DFT results

formula & case & functional & remark & result \\
\hline
the aqueous cleavage of the Si-C bond of Si(OH)3-CH=CH2 (a cluster model of a low-k film, as made or after a plasma) by HF2⁻ & 3 further explicit waters, etchant at 1 mol/L, associative path & r²SCAN-D4/SMD//B3LYP-D4 & this method missed its lab check & Gibbs energy of activation at 25 °C taken as the largest increase from the reactants or any preceding minimum 99.1 kJ mol⁻¹; log10(k_Eyring/s⁻¹) per bond at 25 °C with 1 mol/L etchant -4.6 \\
HF-mediated Ge–Sn bond scission in the GeSn model cluster GeH₃-SnH₃ in water & explicit solvation by 3 extra waters, 1 molar etchant, direct channel, not via an adduct & LC-ωPBE-D3(BJ)/SMD//B3LYP-D4 & this method missed its lab check & Gibbs energy of activation at 25 °C taken as the largest increase from the reactants or any preceding minimum 154.4 kJ mol⁻¹; log10(k_Eyring/s⁻¹) per bond at 25 °C with 1 mol/L etchant -14.3 \\
the aqueous cleavage of the Si-N bond of Si(NH2)3-NHCH3 (a cluster model of SiCN) by H3PO4 & 3 further explicit waters, etchant at 1 mol/L, associative path & PBE0-D3(BJ)/SMD//B3LYP-D4 & this method missed its lab check; probably overstates the barrier, as another protonated group would leave first; ωB97M-V's Si-N barriers are far below those from measured etch rates & Gibbs energy of activation at 25 °C taken as the largest increase from the reactants or any preceding minimum 49.8 kJ mol⁻¹; log10(k_Eyring/s⁻¹) per bond at 25 °C with 1 mol/L etchant 4.1 \\
Si(OH)₂-Si bond cleavage on model Si(100) (edge of a Si10 cage, H caps, etchant: HF₂⁻, solvent: water) & 1 M etchant, 3 more waters treated explicitly, associative channel & PBE0-D3(BJ)/SMD//B3LYP-D4 & this method missed its lab check & Gibbs energy of activation at 25 °C taken as the largest increase from the reactants or any preceding minimum 54.0 kJ mol⁻¹; log10(k_Eyring/s⁻¹) per bond at 25 °C with 1 mol/L etchant 3.3 \\
Si-Si bond cleavage in Si(SiH₃)₂(OH)-SiH₃ (a cluster model of silicon) by F⁻ in aqueous solution & with 6 extra explicit water molecules and 1 M etchant, via an associative route other than the lowest route identified & ωB97M-V/SMD//B3LYP-D4 & this method missed its lab check & Gibbs energy of activation at 25 °C taken as the largest increase from the reactants or any preceding minimum 63.7 kJ mol⁻¹ \\
the aqueous cleavage of the Si-N bond of Si(OH)3-NHSiH3 (a cluster model of silicon nitride) by HF with acetic acid & 3 further explicit waters, etchant at 1 mol/L, its parts already together, associative path & PBE0-D3(BJ)/SMD//B3LYP-D4 & this method missed its lab check; ωB97M-V's Si-N barriers are far below those from measured etch rates & Gibbs energy of activation at 25 °C taken as the largest increase from the reactants or any preceding minimum 36.8 kJ mol⁻¹; log10 of the reaction rate per bond in 1/s from the Eyring equation at 25 °C with the preassociated etchant complex at 1 M 6.3 \\
hydrolysis of the Si–Br bond in Si(SiH₃)₃–Br (a cluster model of halogen-etched silicon) in aqueous solution & 3 additional explicit water molecules, pure water, direct pathway without an adduct, not the lowest path found & ωB97M-V/SMD//B3LYP-D4 & this method missed its lab check; rough, as a constrained structure stands in for a saddle & Gibbs energy of activation at 25 °C taken as the largest increase from the reactants or any preceding minimum 26.6 kJ mol⁻¹ \\
Sn–N bond scission in Sn(OH)₃-NHSn(OH)₃ (oxidized Sn nitride surface cluster) by aqueous HF in the presence of H₃O⁺ & 3 additional explicit water molecules, 1 M preassociated etchant, incoming ligand binds to the metal first & ωB97M-V/SMD//B3LYP-D4 & this method missed its lab check; the metal has fewer neighbors than in many solids, so may react far more easily than its film; the metal may hold too few waters; ωB97M-V's barriers on metals are below measured ones; forms with a further bridge, which can be much lower, were left out & Gibbs energy of activation at 25 °C taken as the largest increase from the reactants or any preceding minimum 81.4 kJ mol⁻¹; log10 of the reaction rate per bond in 1/s from the Eyring equation at 25 °C with the preassociated etchant complex at 1 M -1.5 \\
splitting of Si(OH)₃–CH₃ (a cluster mimicking low-k organosilica) at the Si–C bond by HF and H₃O⁺ acting together in water & 3 further explicit waters, etchant at 1 mol/L, its parts already together, an alternative to the lowest path found, dissociative path & ωB97M-V/C-PCM//B3LYP-D4 & this method missed its lab check & Gibbs energy of activation at 25 °C taken as the largest increase from the reactants or any preceding minimum 162.3 kJ mol⁻¹ \\
acid attack by aqueous H₃O⁺ on the silicon nitride model cluster Si(NH₂)₂F-NHSiH₃ with hydrolysis of its Si–N bond & with 4 extra explicit water molecules and 1 M etchant, via an associative route other than the lowest route identified & ωB97M-V/SMD//B3LYP-D4 & this method missed its lab check; a structure keeps a stray imaginary mode; ωB97M-V's Si-N barriers are far below those from measured etch rates & Gibbs energy of activation at 25 °C taken as the largest increase from the reactants or any preceding minimum 37.6 kJ mol⁻¹ \\
acid hydrolysis of the Ge–O bond in the GeO₂ cluster model Ge(OH)₃-OGeH₃ by aqueous H₃O⁺ & 1 M etchant, 3 more waters treated explicitly, associative channel & PBE0-D3(BJ)/SMD//B3LYP-D4 & this method missed its lab check; probably too high, as the hydronium must stay beside the bond & Gibbs energy of activation at 25 °C taken as the largest increase from the reactants or any preceding minimum 52.5 kJ mol⁻¹; log10(k_Eyring/s⁻¹) per bond at 25 °C with 1 mol/L etchant 3.6 \\
aqueous Sc-O scission with F⁻ as the etching species (Sc(OH)F(H₂O)-OSc(OH)₂(H₂O) cluster for Sc₂O₃) & 1 M etchant, 3 extra explicit solvent waters, competing path to the lowest found, bond from metal to incoming group forms first & PBE0-D3(BJ)/SMD//B3LYP-D4 & this method missed its lab check; the metal has fewer neighbors than in many solids, so may react far more easily than its film; the metal may hold too few waters; ωB97M-V's barriers on metals are below measured ones; forms with a further bridge, which can be much lower, were left out & Gibbs energy of activation at 25 °C taken as the largest increase from the reactants or any preceding minimum 44.8 kJ mol⁻¹ \\
aqueous cleavage of the Si-H bond of Si(OSiH3)3-H (a cluster model of silicon's native oxide) by HO2⁻ (keeping its O-O bond) & 1 M etchant, 3 more waters treated explicitly, associative channel & ωB97M-V/C-PCM//B3LYP-D4 & this method missed its lab check & Gibbs energy of activation at 25 °C taken as the largest increase from the reactants or any preceding minimum 52.5 kJ mol⁻¹; log10(k_Eyring/s⁻¹) per bond at 25 °C with 1 mol/L etchant 3.6 \\
the aqueous cleavage of the Si-O bond of Si(OH)F2-OSiH3 (a cluster model of SiO2) by F⁻ & no further explicit waters, etchant at 1 mol/L, associative path & DLPNO-CCSD(T)/CBS//B3LYP-D4 plus ωB97M-V/SMD solvation & this method missed its lab check; with so few waters the separated reactants lie too high, so the etchant seems too reactive & Gibbs energy of activation at 25 °C taken as the largest increase from the reactants or any preceding minimum 91.3 kJ mol⁻¹; log10(k_Eyring/s⁻¹) per bond at 25 °C with 1 mol/L etchant -3.2 \\
the aqueous oxidation of the Si-Si bond of Si(SiH3)2(OH)-SiH3 (a cluster model of silicon) by peracetic acid & 3 further explicit waters, etchant at 1 mol/L, an alternative to the lowest path found, one-step oxidation & r²SCAN-D4/SMD//B3LYP-D4 & this method missed its lab check & Gibbs energy of activation at 25 °C taken as the largest increase from the reactants or any preceding minimum 57.5 kJ mol⁻¹ \\
Si(SiH₃)₃-Cl + H2O (aqueous Si-Cl cleavage assisted by HF, cluster model of halogen-etched Si) & 1 M etchant, 3 more waters treated explicitly, associative channel & PBE0-D3(BJ)/SMD//B3LYP-D4 & this method missed its lab check; the vibrations don't confirm a saddle & Gibbs energy of activation at 25 °C taken as the largest increase from the reactants or any preceding minimum 41.1 kJ mol⁻¹; log10(k_Eyring/s⁻¹) per bond at 25 °C with 1 mol/L etchant 5.6 \\
aqueous Si-O scission with F⁻ as the etching species (SiF₃-OSi(OSiH₃)₃ cluster for SiO₂) & with 3 extra explicit water molecules and 1 M etchant, via an associative route other than the lowest route identified & PBE0-D3(BJ)/SMD//B3LYP-D4 & this method missed its lab check; rough, as a constrained structure stands in for a saddle & Gibbs energy of activation at 25 °C taken as the largest increase from the reactants or any preceding minimum 43.6 kJ mol⁻¹ \\
aqueous cleavage of the Si-O bond of SiF3-OSi(CH3)3 (a cluster model of a silylated oxide or low-k film) by H3PO4 & 1 M etchant, 3 more waters treated explicitly, associative channel & ωB97M-V/SMD//B3LYP-D4 & this method missed its lab check & Gibbs energy of activation at 25 °C taken as the largest increase from the reactants or any preceding minimum 56.0 kJ mol⁻¹; log10(k_Eyring/s⁻¹) per bond at 25 °C with 1 mol/L etchant 3.0; log10 k_Eyring (second order, per bond, k in L mol⁻¹ s⁻¹, dilute limit, 25 °C) 3.0 \\
the aqueous cleavage of the Si-N bond of Si(CH3)(NH2)2-NHSiH3 (a cluster model of SiCN) by F⁻ & 3 further explicit waters, etchant at 1 mol/L, associative path & ωB97M-V/SMD//B3LYP-D4 & this method missed its lab check; ωB97M-V's Si-N barriers are far below those from measured etch rates & Gibbs energy of activation at 25 °C taken as the largest increase from the reactants or any preceding minimum 91.3 kJ mol⁻¹; log10(k_Eyring/s⁻¹) per bond at 25 °C with 1 mol/L etchant -3.2; log10 k_Eyring (second order, per bond, k in L mol⁻¹ s⁻¹, dilute limit, 25 °C) -3.2 \\
aqueous cleavage of the Si-O bond of Si(OH)3-OCH3 (a cluster model of deposited SiO2) by water & microsolvated by 3 additional waters, in pure water, associative channel, not the lowest located & LC-ωPBE-D3(BJ)/SMD//B3LYP-D4 & this method missed its lab check & Gibbs energy of activation at 25 °C taken as the largest increase from the reactants or any preceding minimum 90.1 kJ mol⁻¹ \\
aqueous-phase hydrolysis of the Si-O linkage by water in the SiF₃-OSi(OH)₂F cluster representing SiO₂ & neat H₂O, associative path, 3 added explicit H₂O & ωB97M-V/C-PCM//B3LYP-D4 & this method missed its lab check & Gibbs energy of activation at 25 °C taken as the largest increase from the reactants or any preceding minimum 29.0 kJ mol⁻¹; log10 of the Eyring rate constant per bond (s⁻¹) in pure water at 25 °C 7.7 \\
aqueous cleavage of the Si-O bond of Si(OH)2-O in the ring Si(OH)2O(Si(OH)2O)3 (a cluster model of SiO2) by OH⁻ & 1 M etchant, 3 more waters treated explicitly, associative channel & r²SCAN-D4/SMD//B3LYP-D4 & this method missed its lab check & Gibbs energy of activation at 25 °C taken as the largest increase from the reactants or any preceding minimum 56.0 kJ mol⁻¹; log10(k_Eyring/s⁻¹) per bond at 25 °C with 1 mol/L etchant 3.0 \\
Si–Ge bond cleavage in SiH₂(GeH₃)-GeH₃ (SiGe cluster model) by HF with HCl in aqueous solution & 3 extra explicit H2O, [preassociated etchant] = 1 M, direct route, no adduct & PBE0-D3(BJ)/SMD//B3LYP-D4 & this method missed its lab check; ωB97M-V's barriers for Ge and SiGe are far above those from measured etch rates & Gibbs energy of activation at 25 °C taken as the largest increase from the reactants or any preceding minimum 119.9 kJ mol⁻¹; log10 of the reaction rate per bond in 1/s from the Eyring equation at 25 °C with the preassociated etchant complex at 1 M -8.2 \\
the aqueous cleavage of the Ge-H bond of GeH(SiH3)(OH)-H (a cluster model of SiGe) by HF & 3 further explicit waters, etchant at 1 mol/L, associative path & DLPNO-CCSD(T)/CBS//B3LYP-D4 plus ωB97M-V/SMD solvation & this method missed its lab check; ωB97M-V's barriers for Ge and SiGe are far above those from measured etch rates & Gibbs energy of activation at 25 °C taken as the largest increase from the reactants or any preceding minimum 147.9 kJ mol⁻¹; log10(k_Eyring/s⁻¹) per bond at 25 °C with 1 mol/L etchant -13.1 \\
cleavage of the Si–N bond of the silicon nitride cluster model Si(NH₂)₃-NHSi(OH)₃ by HF in aqueous solution & 1 M etchant, 3 more waters treated explicitly, associative channel & r²SCAN-D4/SMD//B3LYP-D4 & this method missed its lab check; probably overstates the barrier, as another protonated group would leave first; ωB97M-V's Si-N barriers are far below those from measured etch rates & Gibbs energy of activation at 25 °C taken as the largest increase from the reactants or any preceding minimum 33.7 kJ mol⁻¹; log10(k_Eyring/s⁻¹) per bond at 25 °C with 1 mol/L etchant 6.9 \\
acid attack by aqueous H₃O⁺ on the silicon nitride model cluster Si(NH₂)₂(OH)-NHSiH₃ with hydrolysis of its Si–N bond & no further explicit waters, etchant at 1 mol/L, associative path & ωB97M-V/SMD//B3LYP-D4 & this method missed its lab check; probably overstates the barrier, as another protonated group would leave first; with so few waters the separated reactants lie too high, so the etchant seems too reactive; ωB97M-V's Si-N barriers are far below those from measured etch rates & Gibbs energy of activation at 25 °C taken as the largest increase from the reactants or any preceding minimum 123.9 kJ mol⁻¹; log10(k_Eyring/s⁻¹) per bond at 25 °C with 1 mol/L etchant -8.9 \\
acid hydrolysis of the Ga–As bond in the GaAs cluster model Ga(OH)₂(H₂O)-AsH₂ by aqueous H₃O⁺ & hydrolysis reaction, 2 additional explicit waters, etchant concentration 1 mol/L & r²SCAN-D4/SMD//B3LYP-D4 & this method missed its lab check; the metal has fewer neighbors than in many solids, so may react far more easily than its film; the metal may hold too few waters; ωB97M-V's barriers on metals are below measured ones & Gibbs energy of activation at 25 °C taken as the largest increase from the reactants or any preceding minimum 59.8 kJ mol⁻¹; log10(k_Eyring/s⁻¹) per bond at 25 °C with 1 mol/L etchant 2.3 \\
attack of F⁻(aq) that cleaves the Ga–O linkage in Ga(OH)₂(H₂O)–OSi(OH)₃ (a molecular model of gallium silicate) & explicit solvation by 3 further H2O, 1 mol dm⁻³ etchant, mechanism in which the metal first coordinates the new ligand & ωB97M-V/SMD//B3LYP-D4 & this method missed its lab check; the metal has fewer neighbors than in many solids, so may react far more easily than its film; the metal may hold too few waters; ωB97M-V's barriers on metals are below measured ones; forms with a further bridge, which can be much lower, were left out & Gibbs energy of activation at 25 °C taken as the largest increase from the reactants or any preceding minimum 55.2 kJ mol⁻¹; log10(k_Eyring/s⁻¹) per bond at 25 °C with 1 mol/L etchant 3.1 \\
H₃PO₄-mediated In–N bond scission in aqueous [In(OH)₃–NH₂]⁻ (cluster model for InN in alkaline media) & explicit solvation by 3 further H2O, 1 mol dm⁻³ etchant, mechanism in which the metal first coordinates the new ligand & LC-ωPBE-D3(BJ)/SMD//B3LYP-D4 & this method missed its lab check; the metal has fewer neighbors than in many solids, so may react far more easily than its film; the metal may hold too few waters; ωB97M-V's barriers on metals are below measured ones & Gibbs energy of activation at 25 °C taken as the largest increase from the reactants or any preceding minimum 50.0 kJ mol⁻¹; log10(k_Eyring/s⁻¹) per bond at 25 °C with 1 mol/L etchant 4.0 \\
Ge–H bond-breaking reaction of Ge(SiH₃)₂(OH)–H, a cluster model for SiGe, with OH⁻(aq) & 1 M etchant, 3 more waters treated explicitly, associative channel & ωB97M-V/SMD//B3LYP-D4 & this method missed its lab check; rough, as its top isn't a saddle; ωB97M-V's barriers for Ge and SiGe are far above those from measured etch rates & Gibbs energy of activation at 25 °C taken as the largest increase from the reactants or any preceding minimum 97.1 kJ mol⁻¹; log10(k_Eyring/s⁻¹) per bond at 25 °C with 1 mol/L etchant -4.2; log10 k_Eyring (second order, per bond, k in L mol⁻¹ s⁻¹, dilute limit, 25 °C) -4.2 \\
the aqueous cleavage of the B-N bond of B(OH)2-NHSiH3 (a cluster model of SiBN) by HF2⁻ & 3 further explicit waters, etchant at 1 mol/L, an alternative to the lowest path found, associative path & ωB97M-V/C-PCM//B3LYP-D4 & this method missed its lab check & Gibbs energy of activation at 25 °C taken as the largest increase from the reactants or any preceding minimum 94.2 kJ mol⁻¹ \\
aqueous cleavage of the Sn-O bond of Sn(OH)3-OIn(OH)2(H2O) (a cluster model of an oxide of In, Ga, Zn or Sn, such as IGZO or ITO) by water & model with 3 extra explicit waters, bond hydrolysis in pure water & PBE0-D3(BJ)/SMD//B3LYP-D4 & this method missed its lab check; the metal has fewer neighbors than in many solids, so may react far more easily than its film; the metal may hold too few waters; ωB97M-V's barriers on metals are below measured ones; forms with a further bridge, which can be much lower, were left out & Gibbs energy of activation at 25 °C taken as the largest increase from the reactants or any preceding minimum 45.3 kJ mol⁻¹; log10 of the Eyring rate constant per bond (s⁻¹) in pure water at 25 °C 4.9 \\